| Formula | Space group | Case | Theory | Remark | Formation energy per atom relative to the parent bulk crystal at 0 K [eV/atom] | Effective surface energy γ_eff at 0 K (excess energy per nominal area) [J/m²] |
|---|---|---|---|---|---|---|
| PtAl | P2_13 | self-supporting film (orientation (100), thickness 4.88 nm), 40 atomic layers, both faces Al/Pt-terminated and cut 0.92 Å above the next Al/Pt layer | RPBE on rescaled r²SCAN geometries | not checked against measurements | 0.046 | 1.21 |
| Pd2Al3 | P-3m1 | free-standing 0.42 nm thick (11-20) film, 2 atomic layers | r2SCAN | not checked against measurements | 0.701 | 1.49 |
| zirconium disilicide (ZrSi2) | Cmcm | isolated [100] wire in vacuum, 0.93 nm in diameter,, 15 atoms per repeat, as Zr5Si10 | RPBE on rescaled r²SCAN geometries | not checked against measurements; partly reconstructed from the ideal cut | 0.714 | 1.57 |
| ditungsten nitride (W2N) | I4_1/amd | isolated [110] wire in vacuum, 0.78 nm in diameter,, 24 atoms per repeat, as W16N8 | PBEsol on rescaled r²SCAN geometries | not checked against measurements; partly reconstructed from the ideal cut | 1.135 | 2.96 |